Simulation summary

Calculations on the reaction MoO2(acac)* + H2 → MoHO2* + Hacac on amorphous WO3 with 4.1 OH per nm² (a model of tungsten's native oxide), carrying the product of MoO2(acac)2 → MoO2(acac)* + acac* (1.46 nm² cell, gas at 10 Pa) with transition-state theory on r2SCAN+rVV10 (remark: not checked against measurements; one patch of a glass that a learned potential made; the precursor's own reaction is doubtful) yield a Arrhenius activation energy of the reaction from the adsorbed state (250 °C) of 1.11 eV, a log10 of the prefactor of the reaction from the adsorbed state in s⁻¹ (250 °C) of 10.2, a log10 of the rate constant of the reaction from the adsorbed state in s⁻¹ (250 °C) of -0.5, a log10 of the reverse rate constant in s⁻¹ (250 °C) of 12.3 and a log10 of the reaction probability per collision (250 °C) of -13.4.
With transition-state theory on optB88-vdW//r2SCAN+rVV10, we obtain for H2 adsorbed on amorphous HfO2 with 6.7 OH per square nanometre, following O-H* + MoO2Br2 → O-MoO2Br* + HBr (1.19 nm² surface unit cell) (remark: not checked against measurements; one patch of a glass that a learned potential made) a Arrhenius activation energy of molecular desorption (250 °C) of 0.05 eV, a log10 of the rate constant of molecular desorption in s⁻¹ (150 °C) of 12.4, a log10 of the rate constant of molecular desorption in s⁻¹ (250 °C) of 12.5, a log10 of the rate constant of molecular desorption in s⁻¹ (350 °C) of 12.6 and a log10 of the rate constant of molecular desorption in s⁻¹ (450 °C) of 12.7.
Calculations on the reaction HfCp(NMe2)3 → Hf(C5H5)(NMe2)2* + NMe2* (HfCp(NMe2)3 = (cyclopentadienyl)tris(dimethylamido)hafnium) on Pt (111), bare (supercell area 1.07 nm², p_gas = 10 Pa) with transition-state theory on r2SCAN+rVV10 (remark: this method missed its lab check on sticking probabilities; crowded by its periodic images; its electronic state is in doubt; other bonds change too; the saddle covers only part of the step; the saddle may be that of another motion) yield a log10 of the prefactor of the reaction from the adsorbed state in s⁻¹ (250 °C) of 14.1 and a log10 of the rate constant of the reaction from the adsorbed state in s⁻¹ (250 °C) of 9.5.
Calculations on the reaction O-H* + MoO2Cl2 → O-MoO2Cl* + HCl at a full inhibitor layer of (dimethylamino)dimethyl(octyl)silane (bound by SiMe2(nOct)(NMe2) + H* → SiC10H23* + C2H7N; 2.7 per nm²), less one molecule per cell, on amorphous Al2O3 with 7.2 OH per nm² (1.11 nm² cell, gas at 10 Pa) with transition-state theory on optB88-vdW//r2SCAN+rVV10 (remark: not checked against measurements; from a constrained structure, not a true saddle; one patch of a glass that a learned potential made; the slab has a lower form; the top may be a constrained point on the way into the layer; with estimated vibrations) yield a log10 of the rate constant of the reaction from the adsorbed state in s⁻¹ (400 °C) of 8.7 and a log10 of the reaction probability per collision (400 °C) of -3.8.
Calculations on the reaction Ru(tmm)(CO)3 → Ru(tmm)(CO)2* + CO (Ru(tmm)(CO)3 = tricarbonyl(trimethylenemethane)ruthenium) at a full inhibitor layer of phenylphosphonic acid (bound by PhPO3H2 + OH* → PC6H6O3* + H2O; 3.4 per nm²) on amorphous SiO2 with 4.1 OH per 100 Å² of surface (supercell area 1.45 nm², p_gas = 10 Pa) with transition-state theory on r2SCAN+rVV10 (remark: not checked against measurements; from a constrained structure, not a true saddle; one patch of a glass that a learned potential made; the slab has a lower form; with estimated vibrations) yield a log10 of the prefactor of the reaction from the adsorbed state in s⁻¹ (250 °C) of 11.9 and a log10 of the rate constant of the reaction from the adsorbed state in s⁻¹ (250 °C) of -48.1.
Calculations on the reaction MoH(C5H5)2* + H2 → MoH2(C5H5)2* + H* (with that H on an atom that held the fragment) on TiN(111), with a full layer of O in the places of the next N, and H on one O in three, carrying the product of O-H* + MoCp2H2 → O-MoH(C5H5)2* + H2 (supercell area 0.93 nm², p_gas = 10 Pa) with transition-state theory on optB88-vdW//r2SCAN+rVV10 (remark: not checked against measurements; a product has no bond to the surface, and might desorb; a structure isn't fully relaxed; other bonds change too; the precursor's own reaction is doubtful; the reference surface relaxed to a lower form) yield a log10 of the reverse rate constant in s⁻¹ (250 °C) of -8.6.
With transition-state theory on rev-vdW-DF2//r2SCAN+rVV10, we obtain for H2O adsorbed on a full inhibitor layer of octylphosphonic acid (bound by OctPO3H2 + NH2* → PC8H18O3* + NH3; 4.3 per nm²) on amorphous Si3N4 with surface densities of 4.3 NH2 and 4.3 NH per nm² (supercell area 1.16 nm², p_gas = 10 Pa) (remark: r2SCAN+rVV10 missed its lab check on layers' densities and losses; one patch of a glass that a learned potential made; the slab has a lower form) a log10 of the equilibrium fractional coverage by the intact molecule, ignoring reactions (250 °C) of -12.2.
Calculations on tetrakis(ethylmethylamido)hafnium adsorbed on H-terminated Si(110) (one H per top-layer Si atom) (1.25 nm² surface unit cell) with transition-state theory on rev-vdW-DF2//r2SCAN+rVV10 (remark: not checked against measurements; crowded by its periodic images) yield a Arrhenius activation energy of molecular desorption (250 °C) of 0.63 eV, a log10 of the rate constant of molecular desorption in s⁻¹ (150 °C) of 11.4 and a log10 of the rate constant of molecular desorption in s⁻¹ (250 °C) of 12.8.
With transition-state theory on optB88-vdW//r2SCAN+rVV10, we obtain for the reaction Cu(hfac)2 → C10HCuF12O4* + H* (by C-H scission; Cu(hfac)2 = bis(hexafluoroacetylacetonato)copper) at a full inhibitor layer of (dimethylamino)trimethylsilane (bound by SiMe3(NMe2) → SiC5H14N* + ½ H2; 1.9 per nm²) on Ru (0001), bare (supercell area 1.57 nm², p_gas = 10 Pa) (remark: not checked against measurements; an unconfirmed saddle; assumes that the H is carried off; the adsorbed precursor is ionized, so this holds only at about one per cell; the inhibitors move aside, over an unknown barrier; with estimated vibrations) a log10 of the net rate per site in s⁻¹, ignoring competing reactions (150 °C) of 1.4, a log10 of the net rate per site in s⁻¹, ignoring competing reactions (250 °C) of 2.7 and a log10 of the net rate per site in s⁻¹, ignoring competing reactions (350 °C) of 1.8.
Calculations on H2 adsorbed on amorphous MoO3 with 4.1 OH per nm² (a model of molybdenum's native oxide), carrying the product of Ru(chd)(CO)3 → Ru(chd)(CO)2* + CO (supercell area 1.46 nm², p_gas = 10 Pa) with transition-state theory on optB88-vdW//r2SCAN+rVV10 (remark: not checked against measurements; one patch of a glass that a learned potential made; the precursor's own reaction is doubtful) yield a log10 of the equilibrium fractional coverage by the intact molecule, ignoring reactions (250 °C) of -8.6.
With transition-state theory on optB88-vdW//r2SCAN+rVV10, we obtain for trichloro(cyclopentadienyl)hafnium adsorbed on Co (0001), bare (supercell area 0.84 nm², p_gas = 10 Pa) (remark: not checked against measurements) a log10 of the equilibrium fractional coverage by the intact molecule, ignoring reactions (250 °C) of 0.0.
Calculations on RuO4 adsorbed on hydroxylated rutile SnO2(110) (4.7 terminal and 4.7 bridging OH per nm²) (1.29 nm² surface unit cell) with optB88-vdW//r2SCAN+rVV10 (remark: not checked against measurements; sensitive to the slab's thickness) yield a molecular adsorption energy (negative if bound) of -0.49 eV.
With rev-vdW-DF2//r2SCAN+rVV10, we obtain for the reaction [C7H15F3NSi]* + MoCl5 → Cl* + [C7H15F3NSi]MoCl4* at a full inhibitor layer of (dimethylamino)dimethyl(3,3,3-trifluoropropyl)silane (bound by SiMe2(C2H4CF3)(NMe2) → SiC7H15NF3* + ½ H2; 2.0 per nm²) on Mo (110), bare (1.54 nm² surface unit cell) (remark: not checked against measurements) a reaction energy (from the separated reactants to the adsorbed products) of -3.97 eV.
Calculations on the reaction HfCl4 → HfCl3* + Cl* at a full inhibitor layer of butanethiol (bound by BuSH → C4H9S* + ½ H2; 6.1 per nm²) on W (110), bare (1.48 nm² surface unit cell) with rev-vdW-DF2//r2SCAN+rVV10 (remark: not checked against measurements; the top may be a constrained point on the way into the layer) yield a transition-state energy (relative to the separated reactants) of 3.80 eV and a shift of the transition-state energy by the inhibitor (inhibited less uninhibited surface, each at its best site) of 6.42 eV.
Calculations on the reaction Ru(dmbd)(CO)3 → C9H9O3Ru* + H* (by C-H scission; Ru(dmbd)(CO)3 = tricarbonyl(2,3-dimethylbutadiene)ruthenium) on bare NiAl(110) (0.92 nm² cell) with optB88-vdW//r2SCAN+rVV10 (remark: r2SCAN+rVV10 missed its lab check on barriers; other bonds change too; the adsorbed molecule has a nearly broken bond) yield an activation barrier (from the adsorbed state) of 1.11 eV.
Calculations on the reaction HfCp2Me2 → HfC11H13* + CH3* (HfCp2Me2 = bis(cyclopentadienyl)dimethylhafnium) at a full inhibitor layer of aniline (bound by aniline → C6H6N* + ½ H2; 5.4 per nm²) on bare Cu(111) (1.48 nm² cell) with optB88-vdW//r2SCAN+rVV10 (remark: not checked against measurements; a surface atom is drawn up, over an unknown barrier; the top may be a constrained point on the way into the layer) yield a transition-state energy (relative to the separated reactants) of 3.47 eV and a shift of the transition-state energy by the inhibitor (inhibited less uninhibited surface, each at its best site) of 3.51 eV.
With transition-state theory on r2SCAN+rVV10, we obtain for Mo(CO)6 adsorbed on bare (010) surface plane of NiSi (Pnma indexing, shortest cell edge along b) (supercell area 1.13 nm², p_gas = 10 Pa) (remark: not checked against measurements; the slab has a lower form) a log10 of the equilibrium fractional coverage by the intact molecule, ignoring reactions (250 °C) of -1.4.